Compound & Symmetry & Case & Theory & Remark & γ$_{surf}$ [J/m2] & measured \\
\hline
rock salt vanadium(IV) carbide (001) surface & - & 6.2 Å thick layer & r2SCAN & doubtful: it includes the strain energy of another functional's geometry & 1.3 & VC (Fm-3m): mean surface energy 1.35 J/m² \\
rutile-type zirconium(IV) oxide (001) surface & P4$_2$/mnm, No. 136 & 4.8 Å thick layer & SevenNet-l3i5+D3(BJ) (machine-learned potential) & - & 2.3 & ZrO2 (monoclinic, P21/c): mean surface energy 3.4 J/m² (surface enthalpy, anhydrous surface, averaged over facets, calorimetry on nanoparticles) \\